Computed values

## ZrTi5C6 in P-3m1, neutral Ti vacancy (site 3 of 3), 48-atom cell, from the pure elements
HSE06 hybrid DFT results
remark: doubtful: it includes the strain energy of another functional's geometry
defect formation energy: 10.59 eV

## Ga7As4Sb3 in Cm, neutral Ga vacancy (site 3 of 7), 28-atom cell, from the pure elements
HSE06 hybrid DFT results
remark: doubtful: it includes the strain energy of another functional's geometry
defect formation energy: 3.38 eV

## V4Cr3Ru in Pmmm, neutral vanadium vacancy (next to 4 Cr and 4 Ru), 32-atom cell, from the pure elements
r2SCAN meta-GGA results
defect formation energy: 3.86 eV

## CaPd6In6 in C2/m, neutral Ca-on-In antisite (6-fold site), 26-atom cell, from the pure elements
rev-vdW-DF2 results
remark: doubtful: it includes the strain energy of another functional's geometry
defect formation energy: 0.02 eV